Computed values

[RPBE//rev-vdW-DF2] reaction Ru(PhEt)(chd)* → Ru(cyclo[CH2CHCHCHCHCH])(PhEt)* + H* on Ru(10-15) precovered with 11.8 H per nm², 1.69 nm² cell, PhEt: ethylbenzene, chd: 1,3-cyclohexadiene (remark: the barrier may be too low, as DFT didn't follow the whole path; any barrier to entering the layer is left out): energy of the transition state relative to the gas-phase reactant = 0.23 eV
[rev-vdW-DF2] the reaction CH3CH2I* → CH2CH2I* + H* on Mo(110) precovered with 2.3 (EtCp) per nm², 1.75 nm² cell (remark: this method missed its lab check on clean surfaces' barriers; the path may rise further; any barrier to entering the layer is left out; only an estimate, as no saddle converged; a reactant or product has no intact minimum; further bonds break past the saddle): energy of the transition state relative to the gas-phase reactant = -0.48 eV